According to rev-vdW-DF2, SiCl on Si-terminated TiSi(210) (b < c < a setting) (remark: this method missed its lab check) has an E_f [SiH4(g)/HCl(g)/H2(g) reference] of -1.21 eV.